Simulation summary

the gas-phase ligand exchange ScBr3 + Al(C2H5)3 → Sc(C2H5)Br2 + Al(C2H5)2Br / r2SCAN-D4//ωB97X-D3(BJ) (remark: not checked against measurements) / ΔrH(298 K) 17.8 kJ/mol
GaAs (F-43m), Sb on As's site at the perfect screw dislocation, Burgers vector 1/2⟨110⟩, line along ⟨110⟩, core structure: glide set, reconstructed with a double period, one defect per 16.0 Å of line / HSE06 on r2SCAN geometries (remark: the same calculation in r2SCAN missed its lab check in Si) / defect–dislocation binding energy at EF = EV + 0.17 eV, positive for attraction 0.35 eV / defect–dislocation binding energy at EF = EV + 1.16 eV, positive for attraction 0.40 eV
dimerized Si(100) slab (2×1 reconstruction, one terminal H per dimer atom), band of the bend of SiH bonded to three Si (4 modes per cell) at the reacting site before the step Si-H* + HfI4 → Si-HfI3* + HI, lateral cell size 1.2 nm² / r2SCAN+rVV10 (remark: not checked against measurements) / infrared band strength per cell for out-of-plane polarisation 0.5 km/mol
ZnInGaO4 (R3m), Gd_{Ga} defect, ordered structure, neutral charge state / DFT-PBEsol / smallest eigenvalue of the on-site force-constant matrix of Gd 18.0 eV/Å² / intermediate principal on-site spring constant k_mid of gadolinium 22.1 eV/Å² / Gd self-force constant along the stiffest principal axis 22.1 eV/Å²
splitting of Mo(CO)2* into Mo(CO)* and CO* on the (110) face of molybdenum with preadsorbed carbon at 11.6 × 10¹⁴ cm⁻², simulation cell of 1.12 nm² in the surface plane / harmonic transition-state theory on RPBE//rev-vdW-DF2 (remark: the surface itself rearranges; the layer rearranges into a lower form than its reference; the layer has a lower arrangement that the search missed; counts from the reactant's rearranged layer; the search may have missed a lower arrangement of the layer; may include a further rebuilding of the surface) / base-10 logarithm of the forward reaction rate constant in s⁻¹ at 200 °C -0.8 / base-10 logarithm of the forward reaction rate constant in s⁻¹ at 300 °C 1.6 / base-10 logarithm of the forward reaction rate constant in s⁻¹ at 400 °C 3.3 / log10 kb (s⁻¹ per site, unit coverages) at 300 °C 3.0
Ta (P4_2/mnm), He_{i} defect, a further low-energy defect structure, 4 Ta adjacent to the He atom, which lies 1.83 Å from the closest ideal Ta site / DFT-r2SCAN / closest He-Ta contact 1.99 Å
amorphous In-Ga oxide (In:Ga = 1:5), O atom (bonded to 1 In and 2 Ga; 2.52 Å from the defect) at an O vacancy holding one H (charge -1; as H on metal; the missing O was bonded to 1 In and 2 Ga; nearest metals Ga at 1.3 Å, Ga at 1.8 Å, In at 2.4 Å, Ga at 3.1 Å and Ga at 3.6 Å) / DFT-r2SCAN (remark: not checked against measurements; a learned potential made the glass; the structure isn't a minimum in HSE06; it may ionize in a larger cell; metals trap two of the electrons, and in HSE06 such forms are almost never as stable as charge +1; without the cell's charged background, about 0.2 eV higher per unit of positive charge; with the core hole its sign may differ) / initial-state ΔBE(O 1s) vs. the O mean in the defect-free film -0.99 eV / O 1s binding energy shift without final-state effects, relative to the same atom in the absence of the defect -0.24 eV
Cu(100) surface carrying 15.8 adsorbed sulfur atoms per nm², with no termination before adsorption, lateral cell area of 1.01 nm² / rev-vdW-DF2//r2SCAN+rVV10 (remark: a rebuilt layer, which a real surface needn't reach; r2SCAN+rVV10 missed its lab check on level shifts) / E_vac − EF 5.59 eV / Δφ vs. the unmodified surface 0.83 eV
amorphous In-Ga-Zn-O (In:Ga:Zn = 2:1:1), In atom (bonded to 6 O; 3.67 Å from the defect) at an O vacancy (charge 0; the missing O was bonded to 1 In and 2 Ga; nearest metals In at 1.6 Å, Ga at 1.7 Å, Ga at 2.2 Å, Zn at 3.4 Å and Zn at 3.5 Å) / HSE06 on r2SCAN geometries (remark: such values missed their lab check, which had only other elements; a learned potential made the glass) / ¹¹⁵In NQCC (C_Q) 121 MHz
the reaction SiF3CH3* → CH3* + SiF3* on Co/Si-terminated CoSi2(110) / RPBE//rev-vdW-DF2 (remark: DFT didn't follow the whole path; the reactant is unbound in this method, so this means little) / ETS − EIS, with the adsorbed reactant as initial state 1.44 eV
Os (P6_3/mmc), freestanding 0.65 nm (0001) film, 3 atomic layers thick, top surface covered by an ordered oxygen overlayer at 7.7 atoms nm⁻² / DFT-r2SCAN / density of states at the Fermi energy per conductor atom 0.753 states/(eV atom)
gaseous ZnH(SH), name: hydrido(sulfanyl)zinc / binary-encounter-Bethe (BEB) theory on G0W0 levels//ωB97X-D3(BJ) (remark: this method missed its lab check) / maximum total electron-impact ionization cross section 7.74 Å²